First-principles data

According to DFT-PBEsol, a single Co adatom on one layer of pseudomorphic Ni on Cu(100) (remark: not checked against measurements; the added element's arrangement is assumed) has a minimum activation energy for surface diffusion by hopping of 1.104 eV and an adatom–surface atom exchange barrier, E$_{ex}$ of 0.495 eV. At the DFT-PBEsol level, an isolated Ru adatom on Ru(0001) with in-surface Ge at a concentration of 1/4 ML (remark: not checked against measurements; the added element's arrangement is assumed) shows a minimum activation energy for surface diffusion by hopping of 0.572 eV and an adatom–surface atom exchange barrier, E$_{ex}$ of 0.740 eV. At the rev-vdW-DF2 level, a single Cu adatom on monolayer 1T-HfS2 (remark: the same calculation in r2SCAN+rVV10 missed its lab check on barriers) shows a minimum activation energy for surface diffusion by hopping of 0.453 eV. According to RPBE, a single C adatom on Ta(110) (remark: the same calculation in r2SCAN+rVV10 missed its lab check on barriers; the saddle lies beneath the surface) has a minimum activation energy for surface diffusion by hopping of 1.718 eV. At the HSE06//r2SCAN+rVV10 level, an isolated W atom on bare Si(100) with tilted surface dimers in p(2×2) order (remark: the same calculation in r2SCAN+rVV10 missed its lab check on barriers; it lies within the top layers, so is no ordinary adatom; assumes that the spin changes freely along the path) shows a minimum activation energy for surface diffusion by hopping of 1.664 eV. According to r2SCAN+rVV10, a single Ru adatom on the W_0.75Au_0.25 top layer of W(110) (remark: not checked against measurements; the adatom is metastable, as it's lower once it enters or rearranges the surface; the added element's arrangement is assumed) has a minimum activation energy for surface diffusion by hopping of 1.783 eV and an adatom–surface atom exchange barrier, E$_{ex}$ of 0.903 eV. At the r2SCAN+rVV10 level, a single adatom of Cu on Co(0001) with one quarter of its top-layer sites taken by Sn (remark: not checked against measurements; the added element's arrangement is assumed) shows a minimum activation energy for surface diffusion by hopping of 0.360 eV. At the RPBE level, a single W adatom on the Mo_0.75Co_0.25 top layer of Mo(110) (remark: not checked against measurements; the added element's arrangement is assumed) shows a minimum activation energy for surface diffusion by hopping of 1.148 eV and an adatom–surface atom exchange barrier, E$_{ex}$ of 1.113 eV.